Computed values

According to r2SCAN+rVV10, α-cristobalite SiO<sub>2</sub>(101) (4.9 single silanols per nm²) with adsorbed ZrI<sub>4</sub> (coverage 0.61 × 10¹⁴ cm⁻², molecular state) has a surface deformation energy of 0.19 eV, a ΔE<sub>def</sub> of the adsorbate of 0.35 eV, an adsorbate-slab interaction energy, excluding deformation energies of -1.58 eV, a dispersion component of the adsorption energy from the nonlocal correlation functional of -0.45 eV, an adsorption-induced change in zero-point energy of 0.01 eV and a highest harmonic wavenumber of the adsorbate of 243 1/cm.
At the r2SCAN ΔSCF on r2SCAN+rVV10 geometries level, a surface Co atom (bonded to 9 Co, and to 2 F of the adsorbate; 0.1 Å above the adsorbate-free surface's top heavy atom) beside reacted F2 (split into 2 × F (on Co)) on bare Co(0001) (coverage 1.19 per nm²) (remark: its lab check passed, but had no case like this; other products may be lower; about the mean of a spin-split line) shows a ΔE<sub>B</sub>(Co 2p3/2) relative to the substrate line of -0.06 eV, an initial-state component of the Co 2p3/2 binding energy shift with respect to the substrate line of -0.19 eV and a relaxation contribution to the Co 2p3/2 chemical shift with respect to the substrate peak of 0.13 eV.
According to PBEsol ΔSCF on r2SCAN+rVV10 geometries, a surface O atom (bonded to 5 Al; 2.2 Å below the adsorbate-free surface's top heavy atom; one of 2 alike) beside reacted GaMe3 (split into CH3Ga (on O) and 2 × CH3 (on Al)) on pristine (0001) facet of α-phase Al<sub>2</sub>O<sub>3</sub> (coverage = 0.73/nm2) (remark: its lab check passed, but had no case like this; other products may be lower) has an O 1s binding energy (referenced to the vacuum level of the adsorbate-free surface, calibrated to one measured line) of 535.85 eV and a ΔE<sub>B</sub>(O 1s) relative to the substrate line of 0.39 eV.
At the PBEsol + Boltzmann transport with a constant mean free path level, hexagonal MoLu<sub>6</sub>Sb<sub>2</sub> (#189) (crystal structure from r2SCAN) (remark: the same calculation in r2SCAN missed its lab check; without dispersion, so weakly bound layers or chains may lie too far apart; so anisotropic that a polycrystal's value can lie far from the mean) shows a single-band carrier concentration at 295 K from the absolute value of the mean R<sub>H</sub> of 0.579 ×10²² cm⁻³ and a Hall mobility at 295 K normalized to a 1 nm mean free path of 1.43 cm² V⁻¹ s⁻¹.
According to ωB97X-D3(BJ), gaseous Hf(MeCp)Me(OMe)⁻ (singlet, anion of: methoxo(methyl)(methylcyclopentadienyl)hafnium) (remark: more diffuse functions might bind the anion more) has a ZPVE of 5.029 eV.
At the LAK level, orthorhombic PtCaGe (#62) (DFT-r2SCAN optimised structure, b<sub>0</sub> < a<sub>0</sub> < c<sub>0</sub>) shows a ρ₀λ product along a (constant mean free path approximation) of 24.7 ×10⁻¹⁶ Ω m², a product of bulk resistivity and electron mean free path for current along b, with constant mean free path of 13.7 ×10⁻¹⁶ Ω m², a ρ₀λ product along c (constant mean free path approximation) of 17.3 ×10⁻¹⁶ Ω m² and a ρ×λ figure of merit (constant mean free path, from the isotropic average of the conductivity tensor) of 17.5 ×10⁻¹⁶ Ω m².
At the RPBE//rev-vdW-DF2 level, the surface reaction CH<sub>3</sub>OH(ad) → CH<sub>2</sub>OH(ad) + H(ad) on ethylbenzene-modified Ru(0001) (1.3 molecules nm⁻²) (1.59 nm² cell, PhEt: ethylbenzene) (remark: the clean surface's cell may differ in width) shows a ΔE<sub>a</sub>,app (covered − clean), with gas-phase reference states of 0.42 eV.
At the B2GP-PLYP-D3(BJ)//ωB97X-D3(BJ) level, the gas-phase dissociative electron attachment e⁻ + GaMe(nPr) → Ga(nPr) + CH3⁻ (remark: not checked against measurements) shows a minimum energy thermochemically required for the reaction at 0 K of 1.47 eV.
At the DFT (LDA) level, monoclinic (P21/c) HfO2 with Ti on 6.25% of the cation sites (stress-free, one quasi-random Hf30Ti2O64 cell) (remark: not checked against measurements) shows a shortest axis of the pseudocubic unit cell of 5.031 Å, an intermediate pseudocubic lattice constant of 5.124 Å and a longest pseudocubic lattice constant of 5.204 Å.
According to DFT (LDA), an anatase TiO<sub>2</sub> supercell of 16 formula units with 1 Ti replaced by Sr and 2 H added interstitially (lowest-energy config. found, stress σ = 0, s.g. C2, ideal anatase axes a ≤ b) (remark: not checked against measurements; includes local shifts around the defects) has a site-averaged Ti polar displacement δ<sub>a</sub> of 0.018 Å, an average b-axis polar displacement of titanium atoms of 0.018 Å, an average polar displacement of Ti along c of 0.000 Å and a point-charge polarization with formal ionic charges of 2.1 μC/cm2.
According to transition-state theory on ωB97M-V//r2SCAN+rVV10, HfCl4 adsorbed on a full inhibitor layer of (dimethylamino)trimethylsilane (bound by SiMe3(NMe2) + H* → SiC3H9* + C2H7N; 2.7 per nm²), less one molecule per cell, on OH-terminated a-WO<sub>3</sub> (4.1 OH/nm²) as a model for tungsten native oxide (in-plane cell area 1.46 nm², pressure of the gas 10 Pa) (remark: not checked against measurements; one patch of a glass that a learned potential made; with estimated vibrations) has a log10 of the equilibrium fractional coverage by the intact molecule at 250 °C, ignoring reactions of -1.9.
According to PBEsol ΔSCF on r2SCAN+rVV10 geometries, a C atom (in C2H5S; bonded to 3 H and C) of the adsorbed product of the step OH* + EtSH → SEt* + H2O on anatase TiO<sub>2</sub>(001) hydroxylated to 4.7 terminal OH groups/nm² (coverage = 0.78/nm2) (remark: its lab check passed, but had no case like this; the real surface's full reconstruction is left out; the product may have lower forms) has a C 1s binding energy (referenced to the vacuum level of the adsorbate-free surface, calibrated to one measured line) of 289.81 eV.
At the rev-vdW-DF2 level, bond scission in adsorbed SiIN(CH<sub>3</sub>)<sub>2</sub> yielding SiN(CH<sub>3</sub>)<sub>2</sub>* + I* on the Si/Ti-terminated (131) plane of the C54 polymorph of TiSi<sub>2</sub> (Miller indices for a < b < c) (remark: the barrier may be far too high, as the path may not begin at the reactant's lowest pose; the path may not begin at the reactant's pose; the saddle is mainly another motion than the bond's breaking) shows a Si–I distance in the transition state, breaking bond of 2.64 Å, a magnitude of the imaginary frequency at the transition state in the rigid-slab approximation of 25 1/cm, a net QTAIM charge on the adsorbate in the transition state of -0.45 e and a ZPE correction to the forward barrier of -0.02 eV.
At the r2SCAN+rVV10 level, the reaction Cd(CH3)* + F* + Al(CH3)3(g) → Cd(CH3)2* + AlF(CH3)2(g) at a top Cd atom (originally bonded to 7 F) on CdF2(111) (1.50 nm² cell) (remark: not checked against measurements; a state may be metastable) shows a reaction energy ΔE for taking up the ligand of 0.81 eV.
At the a collision-limit estimate on CCSD(T)//PBE0-D3(BJ) level, the gas-phase reaction AlBr3(C2H4) → AlBr3 + C2H4 (remark: not checked against measurements; at the collision or kT/h limit) shows an upper-limit estimate of log10(k<sub>∞</sub> / s⁻¹) at T = 400 °C of 13.1.
At the dielectric-dependent range-separated hybrid r2SCAN level, interstitial S inside the layer in free-standing monolayer TiS3 shows a favored charge state with the Fermi energy at the gap centre of 0.00 e, a highest accessible stable charge state q of 1 e and a lowest stable charge state of 0.00 e.
According to transition-state theory on optB88-vdW//r2SCAN+rVV10, the reaction Mo(NtBu)2(NMe2)2 → Mo(NtBu)(NMe2)2* + NtBu* (Mo(NtBu)2(NMe2)2 = bis(tert-butylimido)bis(dimethylamido)molybdenum) at a full inhibitor layer of acetic acid (bound by AcOH → C2H3O* + O* + ½ H2; 3.9 per nm²) on bare molybdenum(110) (in-plane cell area 1.54 nm², pressure of the gas 10 Pa) (remark: not checked against measurements; an unconfirmed saddle; the inhibitors move aside, over an unknown barrier; the product can fall back, so it assumes a further step that takes 1 s; with estimated vibrations) has a log10 of the net rate per site in s⁻¹ at 150 °C, ignoring competing reactions of -11.2, a log10 of the net rate per site in s⁻¹ at 250 °C, ignoring competing reactions of -10.4 and a log10 of the net rate per site in s⁻¹ at 350 °C, ignoring competing reactions of -11.4.
According to HSE06 on r2SCAN+rVV10 geometries, substitutional Nb_Zr defect at the (010) 180° domain wall of Pca2_1 ZrO<sub>2</sub> (tetragonal order reversed and polar layers in registry across the DW (local Pbca structure), defect charge +1, site (0, 0, 0) of the nonpolar reference cell, 1 defect/54 Å² of DW, DW propagation by O displacement across the cation plane) (remark: not checked against measurements; uncorrected for its images' field, which can attract the wall) has an E<sub>a</sub> for the wall step through the defect, easier direction of 0.790 eV, a harder-direction activation barrier for a domain-wall step across the defect of 0.806 eV, an overall energy barrier for the domain wall to pass the defect, easier direction of 0.894 eV and an overall migration barrier of the domain wall past the defect in the harder direction of 0.895 eV.
According to LAK on r2SCAN geometries, an O atom (bonded to 1 In, 1 Ga and 1 Zn; to 1 In, 1 Ga and 2 Zn without the defect; 2.77 Å from the defect) at interstitial H (charge -1; as H on metal; nearest metals Zn at 1.6 Å, Ga at 1.8 Å, In at 3.1 Å, Ga at 3.2 Å and Ga at 3.2 Å) in amorphous In-Ga-Zn-O (In:Ga:Zn = 1:2:1) (remark: such values missed their lab check; a learned potential made the glass; usually not the lowest form at this charge) has a ¹⁷O quadrupole coupling constant (C_Q) of 4.46 MHz.
According to ωB97M-V//r2SCAN+rVV10, H2 adsorbed on Si0.5Ge0.5(100), with OH on each dimer's Si and H on its Ge, on alternate sides of the row (coverage 0.82 per nm², intact) (remark: not checked against measurements; one random arrangement of the alloy) has an E<sub>ads</sub> (negative for stable adsorption) of -0.10 eV.
At the binary-encounter-Bethe (BEB) theory on Hartree-Fock orbitals with an ωB97M-V threshold level, gaseous GaMe2(Me-amd) (name: (N,N'-dimethylacetamidinato)dimethylgallium) (remark: not checked against measurements) shows a total ionisation cross section σ<sub>ion</sub> for 50 eV electrons of 21.4 Å², a total ionisation cross section σ<sub>ion</sub> for 70 eV electrons of 22.8 Å², a total ionisation cross section σ<sub>ion</sub> for 100 eV electrons of 22.4 Å², a total ionisation cross section σ<sub>ion</sub> for 200 eV electrons of 18.0 Å², a total ionisation cross section σ<sub>ion</sub> for 500 eV electrons of 10.8 Å² and a total ionisation cross section σ<sub>ion</sub> for 1000 eV electrons of 6.66 Å².
At the DFT (r2SCAN) level, an In atom (bonded to 6 O at 2.04 to 2.30 Å) in amorphous In-Ga-Zn-O (In:Ga:Zn = 5:1:3) (pristine, quenched model 2) (remark: such values missed their lab check, which had only other elements; a learned potential made the glass) shows a quadrupole coupling constant C_Q of ¹¹⁵In of -209 MHz and a quadrupolar asymmetry of 0.42.
At the DFT (r2SCAN) level, a Zn atom (bonded to 4 O; 2.39 Å from the defect) at an O vacancy (charge 0; the missing O was bonded to 1 In, 1 Ga and 2 Zn; nearest metals Zn at 1.7 Å, In at 1.7 Å, Ga at 2.0 Å, Zn at 2.4 Å and Zn at 3.5 Å) in amorphous In-Ga-Zn-O (In:Ga:Zn = 2:1:3) (remark: not checked against measurements; a learned potential made the glass; it may ionize in a larger cell; includes a lasting rearrangement of the glass; with the core hole its sign may differ) shows a Zn 1s binding energy shift in the initial-state approximation, relative to the Zn mean in the pristine film of -0.02 eV and an initial-state Zn 1s core-level shift (CLS) from the same atom's binding energy in the pristine structure of 0.01 eV.
At the DFT (r2SCAN) level, wurtzite GaN with B on 2.08% of the cation sites (stress-free, one quasi-random Ga47BN48 cell, uniform polarization reversal through the layered hexagonal structure) (remark: not checked against measurements) shows an energy barrier to polarisation reversal, ΔE<sub>b</sub> of 483.8 meV per formula unit and an energy of the switched state relative to the initial state, with the dopant sites unchanged of 0.0 meV per formula unit.
According to r2SCAN+rVV10 with HSE06 band edges, a F-on-P substitution (FP) in InP (remark: a lower state may be missing) has a highest stable charge q of 2 e.
According to ωB97M-V/SMD//B3LYP-D4, Si–H bond cleavage in Si(OH)F<sub>2</sub>-H by OH⁻ in aqueous solution (extra explicit waters: 3, etchant: 1 M, mechanism: associative, path: alternative to the lowest found) (remark: this method missed its lab check) has a Gibbs free energy of activation ΔG‡ at 25 °C for the greatest climb from the reactants or any previously reached minimum of 93.2 kJ/mol.
At the RPBE on r2SCAN geometries level, an extra Al atom in amorphous Ru46W28N26 (relaxed from the largest voids, mean over sites) (remark: not checked against measurements; a learned potential made the glass; the glass settled further at some sites) shows a formation energy with μ_Al = E(bulk Al) of -0.45 eV.
According to DD-r2SCAN, a Pt-on-Si substitution (PtSi) in 4H-SiC (most stable geometry for each charge state) (remark: the spin is unsure; not checked against measurements) has an ε(1-/0) − E<sub>v</sub> of 1.87 eV, a pressure coefficient of ε(0/-1) − E<sub>V</sub> of 6 meV/GPa and a rate of change with pressure of E<sub>C</sub> − E<sub>T</sub> for the (0/-1) level of -3 meV/GPa.
According to LC-ωPBE-D3(BJ)/SMD//B3LYP-D4, H<sub>3</sub>PO<sub>4</sub>-mediated Si–Ge bond scission in the SiGe model cluster Si(GeH<sub>3</sub>)(OH)<sub>2</sub>-GeH<sub>3</sub> in water (extra explicit waters: 3, etchant: 1 M, mechanism: associative) (remark: this method missed its lab check; ωB97M-V's barriers for Ge and SiGe are far above those from measured etch rates) has a Gibbs free energy of activation ΔG‡ at 25 °C for the greatest climb from the reactants or any previously reached minimum of 94.4 kJ/mol and a per-bond log10 TST rate (rate in s⁻¹) for 1 M etchant at T = 25 °C of -3.7.
At the HSE06-D3(BJ)//r2SCAN+rVV10 level, a full inhibitor layer of chlorotrimethylsilane (bound by SiMe3Cl + H* → SiC3H9* + HCl) on non-crystalline Si<sub>3</sub>N<sub>4</sub> with 4.3 surface NH<sub>2</sub> and 4.3 surface NH per square nanometer (A = 1.16 nm², θ = 2.6 molecules nm⁻²) (remark: r2SCAN+rVV10 missed its lab check on layers' densities and losses; one patch of a glass that a learned potential made; the full layer is unfavourable at 200 °C and 100 Pa; the slab has a lower form; this layer may not form) shows a mean per-molecule reaction energy (ΔE) of 0.15 eV and a ΔE<sub>rxn</sub> for re-adsorbing the most weakly bound molecule of 0.43 eV.
According to HSE06-D3(BJ)//r2SCAN+rVV10, the etch reaction LaF3(s) + 2 HNMe2(g) → LaF(NMe2)2(g) + 2 HF(g) of LaF<sub>3</sub>(s) (P-3c1) (remark: only r2SCAN+rVV10 has a lab check's verdict) has a total reaction energy per atom removed of 7.29 eV.
At the a collision-limit estimate on ωB97M-V//PBE0-D3(BJ) level, the gas-phase reaction ZnCpMe → ZnCp + Me (remark: not checked against measurements) shows an upper-limit estimate of log10(k<sub>∞</sub> / s⁻¹) at T = 200 °C of -15.4, an upper-limit estimate of log10(k<sub>∞</sub> / s⁻¹) at T = 300 °C of -9.5 and an upper-limit estimate of log10(k<sub>∞</sub> / s⁻¹) at T = 400 °C of -5.3.